Computed values

Sr3V2H2O5 [Immm] by r2SCAN meta-GGA -> Néel temperature 250 K, mean-field transition temperature TMF 608 K, Weiss constant θ -513 K, magnon band width 165 meV, largest spin-wave velocity 74 km s⁻¹
tetragonal CsCO [I4/mmm, tetragonal] by r2SCAN meta-GGA -> minimum C–C interatomic distance 1.24 angstrom, minimum carbon–oxygen bond distance d_min 1.29 angstrom, minimum cesium–oxygen bond distance d_min 2.98 angstrom
monoclinic Ti6C3ON2 [C2/m, monoclinic] by r2SCAN meta-GGA -> resistivity × MFP, worst axis 15.8 ×10⁻¹⁶ Ω m²
V2MoSn [P4/mmm] by r2SCAN meta-GGA -> L* 80, color coordinate a* -1, b* 2, C* 2